Q: What does SCAN give for Lu₂LaYB₁₆ (Pm, monoclinic) (remark: doubtful: it includes the strain energy of another functional's geometry)?
A: The formation enthalpy is -0.59 eV per atom.